Within HSE06-D3(BJ)//r2SCAN+rVV10, the reaction Hf(NMe2)2* + 2 F* → Hf vacancy + HfF2(NMe2)2(g) at a top Hf atom (originally bonded to 6 F) on amorphous HfOF2 (1.39 nm² cell) (remark: not checked against measurements; one site of one small amorphous model) is found to have an energy change on desorption of the etch product of 3.34 eV. Within RPBE//r2SCAN+rVV10, the reaction Al(NH2)3* → Al vacancy + Al(NH2)3(g) at a top Al atom (originally bonded to 6 F) on α-AlF3(01-12) at its sixfold site (1.92 nm² cell) (remark: not checked against measurements) is found to have an energy change on desorption of the etch product of 4.02 eV. The reaction GaI3* → GaI3(g) at the added Ga atom (originally bonded to 6 F) on (01-12) GaF3 with one additional GaF3 unit (2.01 nm² cell) was studied in HSE06-D3(BJ)//r2SCAN+rVV10 (remark: not checked against measurements; a state may be metastable), where its energy change on desorption of the etch product equals 1.94 eV. The reaction Hf(NH3)2* + 4 F* → Hf vacancy + HfF4(NH3)2(g) at a top Hf atom (originally bonded to 6 F; already out on the surface, 6.3 Å from its lattice site) on F-covered monoclinic HfO2(-111), 18.3 F atoms/nm² (in a rebuilt form of the surface, 1.31 nm² cell) was studied in rev-vdW-DF2//r2SCAN+rVV10 (remark: not checked against measurements; the surface has many rebuilt forms, and lower ones may exist; the surface is metastable, as it has a lower form), where its energy change on desorption of the etch product equals 2.96 eV. Within r2SCAN+rVV10, the reaction Sn(NMe3)2* + 4 F* → Sn vacancy + SnF4(NMe3)2(g) at a top Sn atom (originally bonded to 6 F) on SnF4(001) (1.65 nm² cell) (remark: not checked against measurements; a state may be metastable) is found to have an energy change on desorption of the etch product of 2.84 eV.